[r²SCAN with the RPA's correction] Al3GaN4 in Cm, No. 8, neutral Ga monovacancy (V_Ga): gallium vacancy energy E_vac with the random-phase approximation (RPA) correction = 8.17 eV
[the study of doping limits (r²SCAN, against HSE06's band edges)] rock-salt CaO in Fm-3m: lowest Fermi level attainable by p-type doping, referenced to the VBM = -0.06 eV, n-type dopability limit below the conduction-band minimum (CBM) = -0.31 eV
[PBEsol] AgLa2Sb3O11 in Pn-3, No. 201: formation energy from the elements = -1.94 eV/atom
[r2SCAN] Ti2HfN3(010) in Cmcm, No. 63: specific surface energy = 1.31 J/m2
[HSE06] Al2Hg3Mg8Se12S2 in P-4m2, No. 115: theoretical E_g = 1.59 eV
[r2SCAN] B31 nickel monosilicide(011), no spin: specific surface energy = 1.73 J/m2
[r²SCAN+rVV10] In4Pr13As10 in Immm, No. 71: shear modulus = 40 GPa, elastic modulus = 101 GPa
[HSE06] Ag6TeO8 in R-3, No. 148: theoretical E_g = 0.67 eV
[r2SCAN] CsRbSc4Hf6N12 in P2/m: shear modulus = 108 GPa, elastic modulus = 268 GPa
[DD-r²SCANH with spin-orbit coupling] Al2Ca2SrN4 in Pnna, No. 52: theoretical E_g = 3.88 eV
[r²SCAN+rVV10] AlCaNaH2F4 in P321, No. 150: theoretical E_g = 4.30 eV
[HSE06] W8Cu7PbO32 in C2, No. 5 (remark: the magnetic order is undecided): largest atom-resolved magnetic moment = 0.78 μ_B, μ_0M = 0.02 T, FM stabilisation energy against the most favourable competing order = -3 meV per magnetic atom
[r²SCAN+rVV10] SnGe9 in P2_1, No. 4: shear modulus = 51 GPa, elastic modulus = 122 GPa
[G0W0 with spin-orbit coupling] Lu2MgO4 in Fd-3m: theoretical E_g = 5.96 eV
[r²SCAN+rVV10] InPt2Li2 in R-3m, No. 166: K_0 = 109 GPa
[r²SCAN+rVV10] ThLa2Sr2BaTe6 in P-4m2, No. 115: surface energy of the most stable facet and termination = 0.46 J/m2